Calculated properties

| Formula | Space group | System | Functional | Remark | Result | measured |
|---|---|---|---|---|---|---|
| CaV2O6 | C2/c | - | BEEF-vdW | doubtful: it includes the strain energy of another functional's geometry | ΔHf -2.68 eV/atom | CaV2O6 (C2/m): formation enthalpy = -2329.3 kJ/mol (single crystal, 298 K) |
| TiSnPt2Se8 | P3m1 | neutral Se vacancy (site 1 of 8), 36-atom cell, from the pure elements | BEEF-vdW | doubtful: it includes the strain energy of another functional's geometry | E_f 1.71 eV | - |
| La5Cu4Zn | P4/mmm | (110) surface, 5.1 Å film | HSEsol | doubtful: it includes the strain energy of another functional's geometry | surface energy 0.88 J/m^2 | - |
| Fe6GaAl | P4/mmm | Ni incorporated on the Fe sublattice (next to 4 Al and 8 Fe), with 16.7% nickel | rVV10 | - | density of states within about 0.4 eV of the Fermi energy 0.780 states/eV per atom; degree of spin polarisation around EF -40.37 %; M_tot per cell 11.66 Bohr magnetons; largest atomic spin magnetic moment 2.337 Bohr magnetons | - |
| BaIr2B2 | I4/mmm | - | r2SCAN | - | density of states within about 0.2 eV of the Fermi energy 0.233 states/eV per atom | - |
| SrCa8Bi6 | R-3 | (0001) surface, 14.5 Å film | r2SCAN | doubtful: it includes the strain energy of another functional's geometry | surface energy 0.46 J/m^2 | - |
| (0 0 1) Cs2PdH2 surface | Pnnm | thickness t = 10.8 Å | optB88-vdW | - | EA 1.54 eV | - |
| Cs2PdTe2 | Pbam | - | r2SCAN | - | effective mass of electrons 0.65 m₀ | - |
| Fe9Co2Pt | P4/mmm | - | PBEsol | - | density of states within about 0.4 eV of the Fermi energy 0.769 states/eV per atom; degree of spin polarisation around EF -19.03 %; largest atomic spin magnetic moment 2.724 Bohr magnetons | - |
| SnTiNb2S8 | Cm | - | HSE12 | - | theoretical band gap Eg 0.00 eV | - |
| Co4Ga3Ge | R3 | Sb substituting for Ge, 1 in 4 | PBEsol | - | density of states within about 0.4 eV of the Fermi energy 0.859 states/eV per atom; degree of spin polarisation around EF -29.80 %; largest atomic spin magnetic moment 0.659 Bohr magnetons | - |
| Zr4Co3NiBi4 | P-43m | - | r2SCAN | - | ΔHf -0.42 eV/atom | - |
| Rb2MgCdF6 | P4/mmm | Al incorporated on the Cd sublattice, on 1 of 4 sublattice sites | PBEsol | - | theoretical largest gap near EF 4.398 eV; theoretical energy of the lowest unoccupied state relative to the highest occupied state 0.000 eV | - |
| (1 1 0) PdAu3In surface | Cmcm | thickness t = 8.0 Å | r2SCAN | - | E_vac − EF 4.73 eV | - |
| IrSF | - | Pb substituting for Ir in a sheet, 1 in 12 | r2SCAN | - | substitution energy -0.21 eV | - |
| (0 1 0) wolframite-type GaTaO4 surface | - | thickness t = 11.2 Å | PBEsol | - | E_vac − E_VBM 7.55 eV | - |
| Pd2In3 | P-3m1 | Mo substituting for In (11-fold site), 1 in 18 | HSE06 | - | density of states within about 0.4 eV of the Fermi energy 0.280 states/eV per atom; degree of spin polarisation around EF 3.60 %; M_tot per cell 3.098 Bohr magnetons; largest atomic spin magnetic moment 2.749 Bohr magnetons | - |
| (0 1 0) Y2Rh2Zn surface | C2/c | thickness t = 8.0 Å | HSE06 | - | density of states within about 0.2 eV of the Fermi energy 0.429 states/eV per atom | - |
| V7Ge | I4/mmm | - | PET-MAD-S 1.6 (machine-learned potential) | - | ΔHf -0.16 eV/atom | - |
| (1 0 0) BaZnO2 surface | Pna2_1 | thickness t = 6.3 Å | HSE06 | - | E_vac − E_VBM 4.02 eV | - |
| MgCoNi2C | P4/mmm | neutral vacant C site, 30 atoms/cell | HSE06 | - | density of states within about 0.4 eV of the Fermi energy 0.265 states/eV per atom | - |
| (1 0 0) LaCu2GaSn surface | P4/nmm | thickness t = 6.6 Å | PBEsol | - | theoretical band gap Eg 0.00 eV | - |
| NbSn3S8 | P2/m | 2D sheet, number of layers: 1 | LDA | doubtful: the cells may differ in a second way, such as a distortion that only some of them made, so their differences needn't come from the stated change | density of states within about 0.2 eV of the Fermi energy 0.173 states/eV per atom | - |
| double perovskite Cs2NaSbCl6 | Fm-3m | neutral Na self-interstitial, vs. pure elements, 30 atoms/cell | PBEsol | - | E_f -0.01 eV | - |
| Nb3MoAs6 | Cm | - | HSE06 | doubtful: it includes the strain energy of another functional's geometry | ΔH_mix relative to Mo2As3 (C2/m) and Nb2As3 (C2/m) -11.33 meV atom⁻¹ | - |
| SnZnS2 | - | Cu incorporated on the Zn sublattice in a sheet, on 1 of 8 sublattice sites | r2SCAN | doubtful | E_vac − E_VBM 5.98 eV | - |
| SrMgCu2Ga2 | C2/m | Ca incorporated on the Mg sublattice, on 1 of 4 sublattice sites | HSE06 | doubtful: it includes the strain energy of another functional's geometry | substitution energy 0.54 eV | - |
| Fe3Ga | Pm-3n | neutral Fe-on-Ga antisite, 32 atoms/cell | r²SCAN+rVV10 | - | density of states within about 0.4 eV of the Fermi energy 0.590 states/eV per atom; degree of spin polarisation around EF -37.40 %; M_tot per cell 63.31 Bohr magnetons; largest atomic spin magnetic moment 2.780 Bohr magnetons | - |
| (0 0 1) Pd8InGa2 surface | Immm | thickness t = 6.1 Å | r²SCAN+SOC | - | E_vac − EF 4.91 eV | - |
| Nb3MoAl2C2 | P3m1 | vanadium incorporated on the Nb sublattice (site 1 of 3), on 1 of 12 sublattice sites | HSE06 | - | substitution energy 0.31 eV | - |
| wolframite-type MgWO4 | P2/c | Zn substituting for W, 1 in 4 | PBEsol | - | M_tot per cell 4 Bohr magnetons; largest atomic spin magnetic moment 0.850 Bohr magnetons | - |
| YZnGa2 | P4/mmm | neutral Zn-on-Y antisite, 32 atoms/cell | v2-sregTM | - | density of states within about 0.4 eV of the Fermi energy 0.393 states/eV per atom | - |